clean RuAl(110) slab, surface Ru atom (bonded to 6 Al and 4 Ru, and to Cl of the adsorbate; 0.1 Å above the adsorbate-free surface's top heavy atom; one of 4 alike) beside intact adsorbed WCl6, surface coverage 1.00 nm⁻²
functional: RPBE ΔSCF on r²SCAN+rVV10 geometries
remark: its lab check passed, but had no case like this; at best metastable, as a reacted form is lower
ΔEB(Ru 3d5/2) relative to the substrate line: -0.08 eV